DFT results

* trigonal Nb2Ta3Mo4 (#164): DFT-PBEsol DOS within ~0.2 eV of E_F 0.695 states/eV per atom
* orthorhombic Zr2Si3Ge (#38): AM05 DOS within ~0.2 eV of E_F 0.251 states/eV per atom
* tetragonal La2Pt4InSi3 (#115): rSCAN (remark: doubtful) DOS within ~0.2 eV of E_F 0.460 states/eV per atom
* rhombohedral Y4Li2InGa (#166): DFT-r2SCAN DOS within ~0.2 eV of E_F 0.680 states/eV per atom
* hexagonal InPbSb (#186): DFT-HSE06 DOS within ~0.2 eV of E_F 0.275 states/eV per atom
* rhombohedral AuInSe2 (#166): DFT-r2SCAN DOS within ~0.2 eV of E_F 0.424 states/eV per atom, average v_F 5.566 10⁵ m/s
* tetragonal NiIr7 (#139), using the NiCu7 cell parameters: WC DOS within ~0.2 eV of E_F 0.861 states/eV per atom
* orthorhombic Nb3W2Mo3 (#71): DFT (LDA) DOS within ~0.2 eV of E_F 0.468 states/eV per atom
* orthorhombic Ta3W3Ti2 (#71): DFT-r2SCAN DOS within ~0.2 eV of E_F 0.996 states/eV per atom
* hexagonal HfRuGe (#189): DFT-HSE06 DOS within ~0.2 eV of E_F 0.283 states/eV per atom
* tetragonal CrOF2 (#123): DFT (LDA) (remark: not the ground state) DOS within ~0.2 eV of E_F 0.311 states/eV per atom, average v_F 4.237 10⁵ m/s, DOS spin polarization near E_F 52.46 %, arithmetic mean of the Voigt and Reuss shear moduli 83.19 GPa, isotropic Young's modulus in the Voigt–Reuss–Hill (VRH) scheme 212.1 GPa, C11 357.7 GPa
* rhombohedral TaPd (#166): DFT-r2SCAN DOS within ~0.2 eV of E_F 0.846 states/eV per atom, average v_F 4.928 10⁵ m/s, arithmetic mean of the Voigt and Reuss shear moduli 64.46 GPa, isotropic Young's modulus in the Voigt–Reuss–Hill (VRH) scheme 175.1 GPa, E − E(P4/nmm) 268.9 meV/atom, Poisson's ratio ν_H in the Hill approximation 0.358